DFT results

According to DFT (r2SCAN), a Ru-for-Zn substitution (Ru_Zn) in wurtzite zinc oxide (P6₃mc) (N↑ − N↓ equivalent to 5 μB at q = +1 and 4 μB at q = 0) (remark: one charge would lose its carrier to a band; from an extrapolated curve; such values missed their lab check) has a relaxation energy (charge 0, from the geometry of charge +1) of 0.81 eV and a Huang Rhys factor (charge 0, from the geometry of charge +1) of 36.

According to DFT (r2SCAN), a vacancy of N in BN (F-43m) (net spin 1 μB at charge +2 and 0 μB at charge +1) (remark: such values missed their lab check) has a relaxation energy (charge +2, from the geometry of charge +1) of 0.97 eV, a Huang Rhys factor (charge +2, from the geometry of charge +1) of 10, an effective phonon energy (charge +2, along the +2/+1 configuration coordinate) of 87 meV, a relaxation energy (charge +1, from the geometry of charge +2) of 0.96 eV, a Huang Rhys factor (charge +1, from the geometry of charge +2) of 10 and an effective phonon energy (charge +1, along the +2/+1 configuration coordinate) of 87 meV.

According to hybrid DFT (HSE06), a W interstitial (Wᵢ) in zincblende boron phosphide (F-43m) (remark: a lower state may be missing; unreliable, as a larger cell changes the relaxation energy greatly; this method missed its lab check on levels) has a relaxation energy (electron capture at charge +1) of 0.30 eV.

According to DFT (r2SCAN), In on Hf's site next to Nb on Hf's site in monoclinic HfO2 (P21/c) (net spin 1 μB at charge -1 and 2 μB at charge -2, in a metastable form at charge -1) (remark: the pair isn't bound at some charges; such values missed their lab check) has a relaxation energy (charge -1, from the geometry of charge -2) of 0.82 eV, a Huang Rhys factor (charge -1, from the geometry of charge -2) of 14, an effective phonon energy (charge -1, along the -1/-2 configuration coordinate) of 49 meV, a relaxation energy (charge -2, from the geometry of charge -1) of 0.75 eV, a Huang Rhys factor (charge -2, from the geometry of charge -1) of 14 and an effective phonon energy (charge -2, along the -1/-2 configuration coordinate) of 46 meV.